DFT results

HSE06 run on monoclinic ZrO₂ (#14), La–N complex (La_Zr–N_O), charge -1, spin 1/2, on the O site with 4 Zr at a mean 2.21 Å, about C1 symmetry, nucleus: Zr with 6 O at 2.06 to 2.26 Å and 1 N at 2.28 Å, 2.28 Å from the atom with the most spin (remark: this charge is never the stable one) finished: quadrupole coupling eQVzz/h of ⁹¹Zr = -17.7 MHz, field-gradient asymmetry η = 0.78, net spin on the atom (in its Voronoi cell) = -0.005 electrons, net s spin on the atom (in its PAW sphere) = -0.002 electrons, net p spin on the atom (in its PAW sphere) = -0.001 electrons, net d spin on the atom (in its PAW sphere) = -0.005 electrons
DD-PBE0 on HSE06 geometries run on HfZrO₄ (#7), C–Y complex (C_O–Y_Hf), polar orthorhombic phase, Hf and Zr in alternate (001) planes, charge 0, spin 1/2, on the O site with 2 Hf and 2 Zr at a mean 2.19 Å, about C1 symmetry, nucleus: Zr with 7 O at 1.99 to 2.28 Å, 4.54 Å from the atom with the most spin (remark: this charge is never the stable one; the sign means little, as η is near 1) finished: quadrupole coupling eQVzz/h of ⁹¹Zr = -30.3 MHz